Computed values

[hybrid DFT (HSE06)] Cd3Zn7Al4Se15 (P1, #1): theoretical least direct gap = 2.77 eV
[DFT (r2SCAN)] MgSc4Al6O16 (C2/m, #12): volume = 11.2 Å³/atom
[hybrid DFT (HSE06)] NaAgAuTaO4 (P2/c, #13): theoretical least direct gap = 2.94 eV, theoretical band gap with spin-orbit coupling = 2.67 eV, density = 8.14 g/cm³, energy above competing phases = 32 meV/atom
[DFT (r2SCAN)] Ti2Os3Si (I4/mmm, #139): volume = 13.9 Å³/atom
[hybrid DFT (HSE06)] LiZn2InTe4 (I-4): net moment = 0.00 μB/atom
[DFT (r2SCAN)] Ca2Cd15Al2Si6O32 (P-1, #2): energy above competing phases = 40 meV/atom, cohesive energy = 4.73 eV/atom
[DFT (r2SCAN)] Mn2FeGaAl2 (C2/m, #12): energy of formation = -0.26 eV/atom
[r2SCAN+rVV10] BaAl2Te4 (Fddd, #70): shear modulus = 16 GPa, Young's modulus = 40 GPa